DFT results

crystal & symmetry & theory & remark & formation energy referenced to the P-3m1 phases of FrAu3Se2 and FrAu3S2 [meV per atom] \\
\hline
Fr2Au6SeS3 & Cm, #8 & r²SCAN0 & doubtful: it includes the strain energy of another functional's geometry & 1.691 \\